Calculated properties

* Zn(CH₂)(CH₃) + H₂ abstraction channel of the gas-phase H + Zn(CH₃)₂ reaction: transition-state theory with Eckart tunneling on r2SCAN-D4//ωB97X-D3(BJ) log10 of the high-pressure-limit rate constant (cm³ molecule⁻¹ s⁻¹) at 100 °C -11.2, log10 of the high-pressure-limit rate constant (cm³ molecule⁻¹ s⁻¹) at 200 °C -11.0, log10 of the high-pressure-limit rate constant (cm³ molecule⁻¹ s⁻¹) at 300 °C -10.9, log10 of the high-pressure-limit rate constant (cm³ molecule⁻¹ s⁻¹) at 400 °C -10.7
* amorphous In-Ga mixed oxide with a molar In-to-Ga ratio of 1:5, O atom (neighbours Ga at 1.89 Å (which has 3 O), Ga at 2.03 Å (5 O), In at 2.29 Å (6 O); 2.49 Å from the defect) at an O vacancy (charge +1; the missing O was bonded to 3 Ga; nearest metals Ga at 1.6 Å, Ga at 1.8 Å, Ga at 2.1 Å, Ga at 3.2 Å and Ga at 3.9 Å): LAK on r2SCAN geometries (remark: not checked against measurements; a learned potential made the glass; this form is never the stable one in HSE06) oxygen-17 isotropic hyperfine coupling (HFC) -52.4 MHz, principal ¹⁷O HFCC (smallest in magnitude) -37.4 MHz, intermediate-magnitude principal component of the oxygen-17 hyperfine interaction -38.4 MHz, largest-magnitude ¹⁷O A-tensor principal component -81.5 MHz
* deformation-type (intrinsic) stacking fault on (111) in a random fcc Ag₀.₈₃₃Al₀.₁₆₇ alloy, neglecting segregation: r2SCAN (remark: rough) rigid-body expansion along the fault-plane normal 0.00 Å
* clean (010) face of orthorhombic NiSi (Pnma, shortest axis b), C atom (in C4F5; bonded to 2 F and C, and to Si of the surface) of reacted hexafluorobutadiene (split into C4F5 (on Ni and Si) and F (on Si)), coverage 0.89 × 10¹⁴ cm⁻²: PBEsol ΔSCF on r2SCAN+rVV10 geometries (remark: its lab check passed, but had no case like this; the thin slab distorts; the surface is metastable, as it has a lower form; other products may be lower) C 1s binding energy (referenced to the Fermi level, calibrated to one measured line) 287.70 eV